Formula  Symmetry  System  measured  Theory  Result
Hf2CSe2  I4/mmm  -  -  r²SCAN+D3(BJ)  mass per unit volume 7.897 g/cm^3; mean nearest-neighbor separation 2.421 angstrom; cell parameter a 4.367 angstrom; c-axis length 11.62 angstrom; Se-site bond length averaged over the 4 nearest neighbours 2.777 angstrom
Sr2CdTeO6  C2/m, No. 12  -  -  DFT (PBEsol)  mass per unit volume 6.165 g/cm^3; mean nearest-neighbor separation 2.081 angstrom; cell parameter a 9.948 angstrom; length of lattice vector b 5.747 angstrom; c-axis length 5.859 angstrom; lattice angle β of the conventional cell 124.7 deg
TiMoB4  Pmmm  -  -  DFT (PBEsol)  mass per unit volume 6.114 g/cm^3; mean nearest-neighbor separation 1.949 angstrom; cell parameter a 3.042 angstrom; length of lattice vector b 3.178 angstrom; c-axis length 5.255 angstrom; Ti-site bond length averaged over the 12 nearest neighbours 2.361 angstrom
BaSrZr2O6  Amm2, No. 38  space group Cm before optimization  -  DFT (PBE)  mass per unit volume 5.615 g/cm^3; mean nearest-neighbor separation 2.238 angstrom; cell parameter a 8.406 angstrom; length of lattice vector b 5.946 angstrom; c-axis length 5.957 angstrom; minimum distance from Zr to any other atom 2.075 angstrom
PdPtGe2  P4mm, No. 99  -  -  DFT (PBEsol)  mass per unit volume 11.95 g/cm^3; mean nearest-neighbor separation 2.523 angstrom; cell parameter a 3.496 angstrom; c-axis length 5.082 angstrom; Pt-site bond length averaged over the 10 nearest neighbours 2.747 angstrom
TaWNb2P4  Amm2, No. 38  -  -  r2SCAN meta-GGA  mass per unit volume 9.027 g/cm^3; mean nearest-neighbor separation 2.496 angstrom; cell parameter a 3.302 angstrom; length of lattice vector b 6.551 angstrom; c-axis length 11.47 angstrom; Nb-site bond length averaged over the 6 nearest neighbours 2.524 angstrom
CuPt-ordered In2AsSb  -  -  -  r2SCAN meta-GGA  mass per unit volume 5.557 g/cm^3; mean nearest-neighbor separation 2.697 angstrom; cell parameter a 4.481 angstrom; c-axis length 21.98 angstrom; minimum distance from In to any other atom 2.646 angstrom
CaCuO2  Cmcm, No. 63  -  -  DFT (PBE)  mass per unit volume 4.336 g/cm^3; mean nearest-neighbor separation 2.012 angstrom; cell parameter a 3.375 angstrom; length of lattice vector b 15.80 angstrom; c-axis length 3.897 angstrom; Ca-site bond length averaged over the 7 nearest neighbours 2.502 angstrom
InAlNSb  Pmm2, No. 25  -  -  DFT (PBE)  mass per unit volume 5.430 g/cm^3; mean nearest-neighbor separation 2.208 angstrom; cell parameter a 3.293 angstrom; length of lattice vector b 4.326 angstrom; c-axis length 5.958 angstrom; N-site bond length averaged over the 4 nearest neighbours 2.116 angstrom
YGa2AlN4  Pm, No. 6  -  -  DFT (PBE)  mass per unit volume 4.989 g/cm^3; mean nearest-neighbor separation 1.959 angstrom; cell parameter a 5.255 angstrom; length of lattice vector b 3.337 angstrom; c-axis length 5.910 angstrom; lattice angle β of the conventional cell 90.88 deg
LiInSe2  P-4m2, No. 115  -  LiInSe2 (orthorhombic, Pna21): density 4.47 g/cm³  DFT (PBEsol)  mass per unit volume 4.528 g/cm^3; mean nearest-neighbor separation 2.533 angstrom; cell parameter a 4.136 angstrom; c-axis length 5.998 angstrom; Li-site bond length averaged over the 4 nearest neighbours 2.511 angstrom
SrZrO3  Amm2, No. 38  -  SrZrO3 (Pnma): density 5.48 g/cm³  DFT (PBE)  mass per unit volume 5.191 g/cm^3; mean nearest-neighbor separation 2.172 angstrom; cell parameter a 4.158 angstrom; length of lattice vector b 5.881 angstrom; c-axis length 5.936 angstrom; Sr-site bond length averaged over the 5 nearest neighbours 2.761 angstrom
In3GaSb2As2  R3m, No. 160  -  -  DFT (PBE)  mass per unit volume 5.322 g/cm^3; mean nearest-neighbor separation 2.684 angstrom; cell parameter a 4.466 angstrom; c-axis length 87.55 angstrom; Sb-site bond length averaged over the 4 nearest neighbours 2.792 angstrom
InGaAs2  P3m1  -  -  DFT (PBEsol)  mass per unit volume 5.455 g/cm^3; mean nearest-neighbor separation 2.503 angstrom; cell parameter a 4.143 angstrom; c-axis length 6.847 angstrom; As-site bond length averaged over the 4 nearest neighbours 2.549 angstrom
AlNO4  I-4  -  -  DFT (PBEsol)  mass per unit volume 2.664 g/cm^3; mean nearest-neighbor separation 1.441 angstrom; cell parameter a 4.531 angstrom; c-axis length 6.375 angstrom; minimum distance from Al to any other atom 1.784 angstrom
HfGe3O8  Amm2, No. 38  -  -  DFT (PBEsol)  mass per unit volume 7.004 g/cm^3; mean nearest-neighbor separation 1.852 angstrom; cell parameter a 3.627 angstrom; length of lattice vector b 6.134 angstrom; c-axis length 11.17 angstrom; Ge-site bond length averaged over the 4 nearest neighbours 1.867 angstrom